First-principles data

1. Pr3Th5As8 (R-3m), O at an interstitial site: r2SCAN+rVV10 (remark: 4f moments left out) excess volume of the cell with one added O atom over the pristine cell 5.2 Å^3, change in total cell magnetisation on addition of one oxygen atom 0.00 Bohr magnetons
2. Mn31AuN32 (I4/mmm): r2SCAN (remark: the magnetic order is undecided) maximum local magnetic moment 3.43 Bohr magnetons, μ_0M_s 0.09 T, abs(P(EF)) 11 %
3. Zn2GaO2N (Cmc2_1), (190) facet: r2SCAN E_surf 1.42 J/m^2
4. GdZnIn (P63/mmc), (10-12) surface: r2SCAN E_surf 1.00 J/m^2